Within PBE0-D3(BJ) on r2SCAN+rVV10 geometries, the reaction Si-O + H2 → Si-H + H-O of one molecule with one Si-O bond in glassy Si2N2O (at one 1.64 Å bond picked for a low transition state, with the attacked Si bonded to 1 O and 3 N, and the leaving O to 2 Si at an angle of 115° to the bond) (remark: not checked against measurements; a learned potential made the glass) is found to have an energy of the molecule beside the bond before it reacts (relative to the free gas and the empty glass) of -0.04 eV.
Within r2SCAN+rVV10, the reaction Si-CH3 + NH3 → Si-NH2 + CH4 of one molecule with one Si-CH3 bond in hydrogenated amorphous silicon carbonitride (SiCN:H) with 39% H (modelled as Si36N22C28H54) (at one 1.87 Å bond picked as typical, with the attacked Si bonded to 1 N and 3 C, and the leaving C to 3 H and 1 Si at angles of 105°, 113° and 116° to the bond) (remark: not checked against measurements; the glass is a bond-switching model) is found to have an energy of the molecule beside the bond before it reacts (relative to the free gas and the empty glass) of 1.37 eV.
The reaction P-O + NH3 → P-NH2 + H-O of one molecule with one P-O bond in P2O5-SiO2 glass with an atomic ratio Si:P of 8:1 (model composition Si32P4O74) (at one 1.59 Å bond picked for a low transition state, with the attacked P bonded to 4 O, and the leaving O to 2 P at an angle of 132° to the bond) was studied in PBE0-D3(BJ) on r2SCAN+rVV10 geometries (remark: not checked against measurements; the glass is a bond-switching model), where its energy of the molecule beside the bond before it reacts (relative to the free gas and the empty glass) equals -0.31 eV.
The reaction Si-O + NH3 → Si-NH2 + H-O of one molecule with one Si-O bond in carbon-doped oxide (SiCOH) with two CH3 for every three Si (amorphous Si27C18O45H54 model) (at one 1.64 Å bond picked for a low transition state, with the attacked Si bonded to 3 O and 1 C, and the leaving O to 2 Si at an angle of 130° to the bond) was studied in r2SCAN on r2SCAN+rVV10 geometries (remark: not checked against measurements; the glass is a bond-switching model), where its energy of the molecule beside the bond before it reacts (relative to the free gas and the empty glass) equals -0.02 eV.
The reaction P=O + NH3 → P(NH2)-OH of one molecule with one P=O bond in B- and P-doped silica glass with B:P:Si = 3:2:14 (simulated as Si28B6P4O75) (at one 1.45 Å bond picked as typical, with the attacked P bonded to O at 1.45, O at 1.56, O at 1.56 and O at 1.58 Å, and the double bond's O to 1 P) was studied in rev-vdW-DF2 on r2SCAN+rVV10 geometries (remark: not checked against measurements; the glass is a bond-switching model; other bonds change too), where its energy of the molecule beside the bond before it reacts (relative to the free gas and the empty glass) equals 0.14 eV.
Within PBE0-D3(BJ) on r2SCAN+rVV10 geometries, the reaction Si-H + NH3 → Si-NH2 + H2 of one molecule with one Si-H bond in hydrogenated amorphous silicon-carbon alloy (a-SiC:H) with 42 at.% H (model composition Si40C44H60) (at one 1.5 Å bond picked for a low product, with the attacked Si bonded to 1 H and 3 C, and the leaving H to 1 Si) (remark: not checked against measurements; the glass is a bond-switching model; other bonds change too) is found to have an energy of the molecule beside the bond before it reacts (relative to the free gas and the empty glass) of 0.57 eV.
Within r2SCAN on r2SCAN+rVV10 geometries, the reaction Si-F + HF → Si-F + HF of one molecule with one Si-F bond in fluorosilicate glass (SiOF) with 7 atomic percent fluorine (model composition Si36F8O68) (at one 1.58 Å bond picked for a low transition state, with the attacked Si bonded to F at 1.58, O at 1.60, O at 1.61 and O at 1.61 Å, and the leaving F to Si at 1.58 Å, the 2nd of 2 such) (remark: not checked against measurements; the glass is a bond-switching model) is found to have an energy of the molecule beside the bond before it reacts (relative to the free gas and the empty glass) of -0.33 eV.